Computed values

- KCaAlF6 [Imma, no. 74]: r2SCAN electron mass (along a) 0.57 m_e, electron mass (along c) 0.59 m_e, electron mass (along b) 0.59 m_e
- CaRu2AsP [I4mm, no. 107]: r2SCAN field gradient Vzz (Ca) -1.93 ×10²¹ V/m², field gradient's asymmetry (Ca) 0.00, quadrupole coupling size (Ca) 1.90 MHz, highest NQR line (Ca) 0.408 MHz, field gradient Vzz (Ru) 2.49 ×10²¹ V/m², field gradient's asymmetry (Ru) 0.89
- Sc6WSb2 [P-62m, no. 189]: r2SCAN states at Fermi level with spin-orbit coupling 0.37 per eV per atom
- AuCrO4 [P21/m]: HSE06 calculated least direct gap 1.09 eV, calculated band gap with spin-orbit coupling 1.08 eV
- Sc8CTe3Se3 [R-3m, no. 166]: r2SCAN electrons per atom (filled shells, Sc 3d) 2.0, band centre from the Fermi level (filled shells, Sc 3d) -2.57 eV, electrons per atom (filled shells, C 2p) 3.5, band centre from the Fermi level (filled shells, C 2p) -3.06 eV, electrons per atom (filled shells, Te 5s) 1.7, band centre from the Fermi level (filled shells, Te 5s) -12.49 eV
- AgF3 [Pnma, no. 62]: r2SCAN nearest neighbours (Ag–F) 2.04 Å
- HfTi3N2 [P-3m1, no. 164]: r2SCAN colour CIELAB (L*) 75, colour CIELAB (a*) -1, colour CIELAB (b*) 4, colour CIELAB (C*) 4
- YCuZnSi2 [I-4m2]: r2SCAN volume 16.3 Å³ per atom
- Hf4C2AsTe [P-6m2, no. 187]: r2SCAN elastic constant (C11) 289 GPa, elastic constant (C12) 84.6 GPa, elastic constant (C13) 106 GPa, elastic constant (C33) 322 GPa, elastic constant (C44) 136 GPa
- PtSe2F [P-1, no. 2]: r²SCAN+rVV10 mean Bader charge (Pt) 0.08 e, mean Bader charge (Se) 0.28 e, mean Bader charge (F) -0.64 e
- SrAu11Ga [C2/m, no. 12]: r2SCAN nearest neighbours (Au–Ga) 2.55 Å, nearest neighbours (Au–Au) 2.75 Å, nearest neighbours (Sr–Au) 3.36 Å
- Ba3Zn4 [Cmcm, no. 63]: r2SCAN electrons per atom (filled shells, Ba 5p) 6.0, band centre from the Fermi level (filled shells, Ba 5p) -14.27 eV, electrons per atom (filled shells, Zn 3d) 10, band centre from the Fermi level (filled shells, Zn 3d) -7.29 eV